compound & space group & case & theory & remark & result \\
\hline
carbon interstitial close to the amorphous HfO₂/amorphous InGaZn₄O₇ interface & - & 4.5 Å into the amorphous InGaZn4O7 from interface 2, bonded to 3 O at charge +4, bonded to 1 Ga + 2 O at charge +2 & HSE06 & one site in one model; a metastable level; the glass itself may hold the carrier; includes a wider rearrangement of the stack; the defect moves or rebonds away from this site; not converged with the cell's size; this method missed its lab check; includes rebonding & ΔQ = (Σ mi ΔR_i²)^½ between charge states +3 and +2 22.4 amu^½ Å \\
interstitial H near the HfSiO₄/Si(001) interface & - & 7.6 Å into the a-HfSiO₄ layer from interface 2 with the lower (001) face of Si, bonds to 1 O when charged +1, to 1 Si when charged -1 & HSE06 & one site in one model; this method missed its lab check; includes rebonding & ΔQ = (Σ mi ΔR_i²)^½ between charge states +1 and -1 16.6 amu^½ Å \\
HfO2 & Pca21 & Mg on Hf's site, net spin 0 μB at charge 0 and 1 μB at charge -1 & HISS & one charge is never the lowest (negative U) & ΔQ in the one-dimensional configuration coordinate diagram (0/-1) 5.88 amu^½ Å; max. atomic displacement, 0/-1 0.96 Å \\
β-SiC & - & iron-for-silicon substitution, M_tot = 2 μ_B at q = +2, M_tot = 1 μ_B at q = +1 & r2SCAN & the spin is unsure; one charge would lose its carrier to a band & ΔQ in the one-dimensional configuration coordinate diagram (+2/+1) 0.41 amu^½ Å; max. atomic displacement, +2/+1 0.02 Å \\
diamond cubic Si & Fd-3m & Au on Si's site next to N on Si's site, net spin 1 μB at charge +1 and 2 μB at charge 0 & HSE06 & the spin is unsure & ΔQ in the one-dimensional configuration coordinate diagram (+1/0) 1.67 amu^½ Å; max. atomic displacement, +1/0 0.10 Å \\
zinc-blende GaAs & #216 & silver-for-gallium substitution, M_tot = 1 μ_B at q = -1, M_tot = 0 μ_B at q = -2 & r2SCAN & - & ΔQ in the one-dimensional configuration coordinate diagram (-1/-2) 1.81 amu^½ Å; max. atomic displacement, -1/-2 0.06 Å \\
wurtzite GaN & P63mc & Ca on Ga's site next to S on N's site, net spin 1 μB at charge +1 and 0 μB at charge 0 & HISS & - & ΔQ in the one-dimensional configuration coordinate diagram (+1/0) 2.01 amu^½ Å; max. atomic displacement, +1/0 0.14 Å \\
alpha-Al2O3 & R-3c & Ga on Al's site next to interstitial H, net spin 1 μB at charge -2 and 0 μB at charge -3, in a metastable form at charge -2 & HISS & it has rearranged away from the named sites; the pair isn't bound at some charges & ΔQ in the one-dimensional configuration coordinate diagram (-2/-3) 2.10 amu^½ Å; max. atomic displacement, -2/-3 0.27 Å \\
B4 ZnO & - & rhenium-for-zinc substitution, M_tot = 1 μ_B at q = +4, M_tot = 2 μ_B at q = +3 & HSE06 & an unsure charge correction & ΔQ in the one-dimensional configuration coordinate diagram (+4/+3) 3.04 amu^½ Å; max. atomic displacement, +4/+3 0.19 Å \\
an O vacancy near the interface of orthorhombic HfO2(100) on amorphous SiO2 & - & 0.3 Å into the orthorhombic HfO2 from interface 2, at a site bonded to 2 Hf + 1 Si & HSE06 & one site in one model; the defect moves or rebonds away from this site; not converged with the cell's size; this method missed its lab check; includes rebonding & ΔQ = (Σ mi ΔR_i²)^½ between charge states +2 and 0 14.6 amu^½ Å \\
alpha-quartz SiO₂ & #154 & arsenic-for-silicon substitution paired with a carbon-for-oxygen substitution, spin state with total moment 0 μB for defect charge -1 and 1 μB for defect charge -2, metastable form of the defect at charge -1 & DD-r2SCAN & it has rearranged away from the named sites; one charge is never the lowest (negative U); the pair isn't bound at some charges & ΔQ in the one-dimensional configuration coordinate diagram (-1/-2) 5.49 amu^½ Å; max. atomic displacement, -1/-2 0.47 Å \\